First-principles data

- Ca2CoPd2Si (space group C2/m), (001) surface, no spin: DFT (PBEsol) surface energy per unit area 1.24 J m-2